Computed values

- In-Ga-Zn oxide (amorphous, 1:4:1 metal atomic ratio), Zn atom (bonded to 5 O; 2.92 Å from the defect) at an O vacancy holding one H (charge +1; as H on metal; the missing O was bonded to 3 Ga; nearest metals Ga at 1.8 Å, Ga at 2.0 Å, Ga at 2.2 Å, Ga at 3.1 Å and Zn at 3.1 Å): HSE06 on r²SCAN geometries (remark: such values missed their lab check; a learned potential made the glass) ⁶⁷Zn C_Q -15.7 MHz
- disordered RuO2 adlayer on Ru(0001) with surface OH coverage of 3.8 per nm² (model of native RuOx on Ru), tricarbonyl(trimethylenemethane)ruthenium adsorbed on a full inhibitor layer of (dimethylamino)trimethylsilane (bound by SiMe3(NMe2) + H* → SiC3H9* + C2H7N; 2.5 per nm²), 1.57 nm² cell: transition-state theory on optB88-vdW//r²SCAN+rVV10 (remark: not checked against measurements; its electronic state is in doubt; one patch of a glass that a learned potential made; with estimated vibrations) lg(k_des/s⁻¹), molecular desorption, T = 150 °C 10.9, lg(k_des/s⁻¹), molecular desorption, T = 250 °C 12.2, lg(k_des/s⁻¹), molecular desorption, T = 350 °C 13.0
- beryllium- and titanium-codoped wurtzite AlN, with 8.33% and 8.33% of cation sites occupied, respectively, stress-free, one quasi-random Al40Be4Ti4N48 cell, single domain: LDA (remark: not checked against measurements) stiffness tensor element c11 372 GPa, stiffness tensor element c12 146 GPa, stiffness tensor element c13 124 GPa, stiffness tensor element c33 315 GPa, stiffness tensor element c44 109 GPa
- bare Cu(111) versus methylated amorphous SiO2 (a model of SiOCH), with 2.8 Si-CH3 and 1.4 OH per nm², initial uptake of bis(ethylcyclopentadienyl)ruthenium after the inhibitor benzotriazole (100 Pa; a layer with a one-molecule gap in each cell wherever it stays), precursor at 10 Pa: transition-state theory on r²SCAN+rVV10 (no better than guessing on published processes) (remark: this method missed its lab check on sticking probabilities; first steps on ideal surfaces, not a film's selectivity; one patch of a glass that a learned potential made; the limits are for a further step that takes 1 s or no time; the slab may have a lower form; this approach missed its lab check on selectivity; uptake on Cu(111) may be too high; uptake on SiOCH may be too high) minimum log10 ratio of the uptake rate on Cu(111) to that on SiOCH at 150 °C -8.1, upper limit of log10(R_Cu(111)/R_SiOCH) for uptake at 150 °C -4.1
- coincidence interface of tetragonal MoSi2(110) with N-terminated wurtzite AlN(000-1), matched at 4:9 surface cells, rotated by 0.1°, AlN strained by -2.8% and -3.1%: r²SCAN (remark: an idealized interface; a lower structure may exist) r_min(Mo–Al) across the interface 3.15 Å, r_min(Mo–N) across the interface 2.15 Å, r_min(Si–Al) across the interface 2.70 Å, r_min(Si–N) across the interface 1.78 Å
- gaseous InH2(SMe2), name: (dimethyl sulfide)dihydridoindium: ωB97M-V//ωB97X-D3(BJ) (remark: not checked against measurements) IP_ad 5.55 eV
- polar orthorhombic (Pca21) HfO2 with Ba on 3.12% of the cation sites and compensating vacancies on 1.56% of the O sites, (111) film at +2% biaxial strain, one quasi-random Hf31BaO63 cell: LDA (remark: not checked against measurements) mean static dielectric constant at fixed strain 23.3, out-of-plane static relative permittivity of the film, strain-clamped 21.8, tr(ε∞)/3 5.12, ε11^S (static, a = long axis) 20.8, strain-clamped static dielectric constant εbb 25.1, static dielectric constant along the polar c axis at fixed strain 24.1
- amorphous In-Zn mixed oxide with a molar In-to-Zn ratio of 5:1, O atom (bonded to 4 In at 2.10 to 2.42 Å), defect-free, quenched sample 1: r²SCAN with semicore states (remark: such values missed their lab check; a learned potential made the glass) ¹⁷O quadrupolar coupling constant C_Q 2.97 MHz
- HfO2/SiO2/Si(001) stack with La doping in the dielectric, Si atom (bonded to 4 Si at 2.35 to 2.36 Å; 7.2 Å into the Si from the Si/SiO2 interface at the channel's lower face) in a stack: PBEsol ΔSCF on HSE06 geometries (remark: atoms' shifts narrowly missed their lab check; one small model of the interface; the frozen core made Si's shifts 12% too large in test molecules) EB − ⟨EB⟩ for Si 2p (average taken inside the Si layer) -0.01 eV, Si 2p BE shift due to initial-state effects, relative to the average BE inside the Si -0.01 eV, screening contribution to the Si 2p binding energy shift relative to the average in the interior of the Si layer 0.00 eV
- Mo adatom (single) on Mo(110), top layer Mo_3Ni in composition: transition-state theory on r²SCAN+rVV10 (remark: not checked against measurements; the added element's arrangement is assumed) hopping rate per path in the easiest direction at 25 °C 5.2e-06 s⁻¹, hopping rate per path in the easiest direction at 100 °C 0.019 s⁻¹, hopping rate per path in the easiest direction at 250 °C 230 s⁻¹, hopping rate per path in the easiest direction at 400 °C 41000 s⁻¹
- rhombohedral LN (R3c), Ru_{Nb} defect: DD-RSH-CAM emission FWHM at 300 K for hole capture in charge state -1 0.70 eV
- Cr-for-W substitution in a freestanding 2H-phase WS2 monolayer: HSE06 lowest-energy charge state for a mid-gap Fermi level 0.00 e, stable charge state, max. 0.00 e, smallest stable q (signed) -1 e
- β-Si3N4(0001) slab carrying 6.0 OH and 6.0 NH surface groups per nm², reaction O-H* + Hf(NMe2)4 → O-Hf(NMe2)3* + HNMe2 (Hf(NMe2)4 = tetrakis(dimethylamido)hafnium), 1.50 nm² cell: rev-vdW-DF2//r²SCAN+rVV10 (remark: not checked against measurements; the slab has a lower form) adsorbed-product state energy with respect to the isolated reactants -1.65 eV, net reaction energy with reactants and products at infinite separation -1.44 eV, byproduct desorption energy, E_des 0.21 eV
- complex of one oxygen vacancy and 2 hydrogen atoms near the a-SiO2/a-InGaZnO4 interface, 3.3 Å into the amorphous InGaZnO4 from interface 1: HSE06 (remark: one site in one model; the passivant doesn't stay bonded at the defect) net spin magnetic moment in charge state +4 0.00 μ_B
- dehydrated amorphous SiO2 with strained, exposed Si sites and 1.4 free OH/nm², C atom (in C4F6; bonded to 2 F and C, and to O of the surface) of reacted hexafluorobutadiene (inserted into a surface Si-O bond), coverage 0.69 per nm²: PBEsol ΔSCF on r²SCAN+rVV10 geometries (remark: not checked against measurements; one small patch, and a learned potential made the glass; the surface is metastable, as it has a lower form; other products may be lower) C 1s core-level shift with respect to C bound to 2 F and another C in gaseous C4F6 1.12 eV
- the gas-phase reaction Al(CH3CH(CH2)CH3)2(hfac) → Al(CH3CH(CH2)CH3)(hfac) + CH3CH(CH2)CH3, hfac: hexafluoroacetylacetonate: RPBE//PBE0-D3(BJ) (remark: not checked against measurements) heat of reaction, ΔH, at 298 K 181.8 kJ mol⁻¹
- As-substituted 3C-SiC (F-43m) at a doping level of 3.0×10²¹ atoms/cm³ (6.25% of C lattice positions), periodic array of neutral dopants, at the undoped r2SCAN lattice, no spin-orbit coupling: HSE06 on r²SCAN geometries (remark: this method missed its lab check) calculated Eg(doped) − Eg(undoped), taken between host-like band edges -0.433 eV
- alpha′-Ag3In (Pm-3m), (110) top surface, current in that plane and perpendicular to [001], single crystal with fully diffuse surfaces: r²SCAN + a Boltzmann size-effect model (remark: not checked against measurements; its bulk resistivity comes from a calculation that missed its lab check) thin-film resistivity at 295 K and 5 nm thickness 16.8 micro-ohm cm, thin-film resistivity at 295 K and 10 nm thickness 11.3 micro-ohm cm, thin-film resistivity at 295 K and 20 nm thickness 8.40 micro-ohm cm
- gaseous SiBrI3, name: bromotriiodosilane: binary-encounter-Bethe (BEB) theory on Hartree-Fock orbitals with an ωB97M-V threshold (remark: not checked against measurements) total ionization cross section at an incident electron energy of 70 eV 21.1 Å², total ionization cross section at an incident electron energy of 100 eV 19.4 Å², total ionization cross section at an incident electron energy of 200 eV 14.1 Å², total ionization cross section at an incident electron energy of 500 eV 7.74 Å², total ionization cross section at an incident electron energy of 1000 eV 4.56 Å²
- Sn at the Σ5 (210)[001] symmetric tilt grain boundary in fcc Ir, 1.21 solute atoms per nm²: RPBE (remark: the same calculation in r2SCAN missed its lab check) lowest segregation energy E_seg,min with respect to the most stable solute site in bulk Ir (negative if bound) -1.03 eV
- Ru(0001), with a quarter layer of O in hcp hollows (2×2), C atom (bonded to 3 H and C; one of 2 alike) of intact adsorbed tricarbonyl(2,3-dimethylbutadiene)ruthenium, coverage 0.99 per nm²: r²SCAN ΔSCF on r²SCAN+rVV10 geometries (remark: its lab check passed, but had no case like this; at best metastable, as a reacted form is lower; the hole is probably overscreened in this small cell) C 1s core-level binding energy relative to EF (calibrated against one experimental peak) 284.92 eV
- amorphous InGaZnO4 (cooled at 270 K/ps), O atom (neighbours Zn at 1.96 Å (which has 4 O), Zn at 1.97 Å (3 O), Ga at 2.11 Å (5 O), In at 2.19 Å (6 O); 3.38 Å from the defect) at an O vacancy holding one H (charge -1; as H on metal; the missing O was bonded to 1 In, 1 Ga and 2 Zn; nearest metals Ga at 1.9 Å, Zn at 2.1 Å, In at 2.3 Å, Ga at 2.4 Å and Zn at 2.5 Å): HSE06 ΔSCF on r²SCAN geometries (remark: not checked against measurements; a learned potential made the glass; metals trap two of the electrons, and in HSE06 such forms are almost never as stable as charge +1; without the cell's charged background, about 0.2 eV higher per unit of positive charge) O 1s BE shift vs. mean O BE of the defect-free film 0.01 eV
- 4-layer stack of H-MoTe2 in AbA BcB CaC AbA stacking, sites lettered from the bottom, anions in capitals, in an applied vertical field D/ε0, positive upward, atoms held fixed, steps are vacuum above minus below, without the applied field's own drop: rev-vdW-DF2 (remark: not checked against measurements) potential step at an applied field of -2 V/nm -5295.5 mV, potential step at an applied field of -1 V/nm -2734.8 mV, potential step at an applied field of -0.4 V/nm -1199.7 mV, potential step at an applied field of 0 V/nm -175.8 mV, potential step at an applied field of 0.4 V/nm 848.1 mV, potential step at an applied field of 1 V/nm 2383.5 mV
- one Zn atom on free-standing single-layer h-BN with a tetravacancy (one N and its three neighbours) having 6 H-terminated rim atoms, one H each: RPBE on r²SCAN+rVV10 geometries (remark: the same calculation in r2SCAN+rVV10 missed its lab check) −ΔE_ads at the most stable site, relative to the free atom -0.10 eV, energy of the transition state for crossing the sheet, with the free atom as zero 1.98 eV, energy at the most stable site relative to an adatom on the pristine sheet 0.00 eV, ETS for penetration vs. adatom on the pristine sheet 1.88 eV
- interstitial F in a stack of orthorhombic Hf0.5Zr0.5O2 between TiN(111) electrodes with 5.6 more O per nm², 1.6 Å inside the electrode from interface 1, 6.3×10¹³ per cm²: PBEsol (remark: one site in one model; the defect moves or rebonds away from this site; the oxide holds a little charge at the Fermi level; only its sign was checked against measurements) change in electron barrier height, ΔΦB,n (positive = higher EWF) 0.07 eV
- cyclic CH2CH2CH2CH2CH2CH2CH2CH2 adsorbed on the Rh(211) surface: detailed balance with unit sticking on optB88-vdW//rev-vdW-DF2 (remark: the same calculation in rev-vdW-DF2 missed its lab check on binding energies) common logarithm of the desorption rate coefficient k_des in s⁻¹ at 200 °C 4.9, common logarithm of the desorption rate coefficient k_des in s⁻¹ at 300 °C 7.0, common logarithm of the desorption rate coefficient k_des in s⁻¹ at 400 °C 8.3
- ion-pair production in the gas phase (e + Al(GeH3)Cl2 → Al(GeH3)Cl⁺ + Cl⁻ + e): CCSD(T)//ωB97X-D3(BJ) (remark: not checked against measurements) reaction threshold energy from thermochemistry at 0 K 8.28 eV
- dissociative electron capture by gaseous SrCl2 to give SrCl⁻ and atomic chlorine: PBE0-D3(BJ)//ωB97X-D3(BJ) (remark: not checked against measurements) reaction threshold energy from thermochemistry at 0 K 3.69 eV
- Mo3Al (Pm-3n), off-center O on Mo's site: r²SCAN (remark: another form has nearly the same energy) ΔV_rel, 216-site supercell -1.0 Å^3, separation between the defect atom and its nearest Al neighbour 1.82 Å, displacement of the O defect atom from its site center 1.29 Å
- wurtzite GaN (P63mc), Nb on Ga's site: HSE06 (remark: a further charge may be stable) most positive stable charge 2 e, lowest value of q among the stable charge states 0.00 e
- gas-phase dissociative ionization e⁻ + ZrCp(NH2)3 → ZrCp(NH2)2⁺ + NH2 + 2 e⁻: B2GP-PLYP-D3(BJ)//ωB97X-D3(BJ) (remark: not checked against measurements) reaction threshold energy from thermochemistry at 0 K 9.62 eV
- an isolated pair of neutral Ar and Ta atoms, lowest electronic state found, relative to the separate atoms: scalar-relativistic LDA (remark: not checked against measurements; lacks spin-orbit coupling, which matters here) potential energy of interaction with the atoms 1.6 Å apart 11.43 eV, potential energy of interaction with the atoms 1.8 Å apart 4.717 eV, potential energy of interaction with the atoms 2 Å apart 1.744 eV, potential energy of interaction with the atoms 2.2 Å apart 0.561 eV, potential energy of interaction with the atoms 2.4 Å apart 0.133 eV, potential energy of interaction with the atoms 2.6 Å apart -0.012 eV